formula	space group	case	theory	remark	result
OsSnO	Pmn21	-	HSE06@PBE	doubtful: the step to a band edge, which was taken from another method's bands, may not hold here	calculated E_g 1.32 eV
GaAl3	C2/m	ε_biax = +3% in the (001) plane	rev-vdW-DF2	-	density of states within about 0.2 eV of the Fermi energy 0.401 states/eV per atom